First-principles data

- In2Sn in Fm-3m: SCAN volume 30.3 Å³ per atom
- Cr2NiAu in P4/mmm, +2.4% uniaxial strain along [110], other dimensions held: HSE06 hybrid DFT density of states within about 0.4 eV of the Fermi level 0.377 states/eV per atom, spin polarisation near the Fermi level -10.12 %, largest spin moment on one atom 3.934 μB
- Cl2CsILi2 in I-42m: AM05 mean electron effective mass 0.40 electron masses
- As3Ga4In3N4 in R3m: r2SCAN meta-GGA density of states within about 0.4 eV of the Fermi level 0.091 states/eV per atom
- As4MoNb2Ta in Pmm2: SCAN (remark: doubtful: the average over energy may be far from the value at the Fermi level itself, and can even change the other way) density of states within about 0.2 eV of the Fermi level 0.350 states/eV per atom
- AsBaMoO6 in P-31c: PET-OMat-S (machine-learned potential) volume 15.1 Å³ per atom
- ordered WTe0.25S1.75 in R3m: r²SCAN0 calculated band gap 2.35 eV
- WMo3Se3Te5 in P3m1: optB88-vdW (remark: doubtful: it includes the strain energy of another functional's geometry) formation energy -0.28 eV per atom
- Ca3Cl2Fe2O4 in I4/mmm: BEEF-vdW (remark: doubtful: it includes the strain energy of another functional's geometry) formation energy -2.18 eV per atom
- Ni7Pd3 in C2/m: EAM (force field) lowest optical phonon at the zone centre (negative if imaginary) 79.39 cm⁻¹
- HgSeSn4Te4 in I4mm: r2SCAN meta-GGA formation energy -0.25 eV per atom
- Pt4Si5V in P3m1, +1.6% (0001) biaxial strain: SCAN+rVV10 volume 16.0 Å³ per atom
- Ir5NiSe8 in F-43m: DFT (PBEsol) volume 19.0 Å³ per atom
- CuZn2AlTe4 in Ama2: HSE06 hybrid DFT energy relative to the I-42m order 15.87 meV/atom
- C4H8N10O8 in P-1, -0.8% (010) biaxial strain: r²SCAN+rVV10 (remark: doubtful) mean electron effective mass 4.28 electron masses
- CoTa8 in I4/mmm, -2% (001) biaxial strain: r²SCAN+rVV10 calculated band gap 0.00 eV